Computed values

At the r2SCAN meta-GGA level, an O atom (bonded to 1 In and 2 Ga; 2.13 Å from the defect) at an O vacancy (charge +2; the missing O was bonded to 3 In and 1 Ga; nearest metals In at 2.2 Å, Ga at 2.2 Å, In at 2.4 Å, In at 2.9 Å and Zn at 3.5 Å) in InGaZnO4 (amorphous) (remark: not checked against measurements; a learned potential made the glass; without the cell's charged background, about 0.2 eV higher per unit of positive charge; with the core hole its sign may differ) shows an initial-state O 1s core-level binding energy shift relative to the O average in the defect-free film of -0.07 eV and an O 1s binding energy shift in the initial-state approximation, relative to the same atom without the defect of 0.17 eV.